First-principles data

[PW91] tantalum tungsten carbide TaWC2 (No. 123): V/N = 10.8 Å3/atom
[DFT-PBE] Cr2O6Te (No. 136), +1.5% biaxial strain in the (001) plane, other dimensions held (remark: not the ground state): magnetization M = 0.67 Bohr magnetons per atom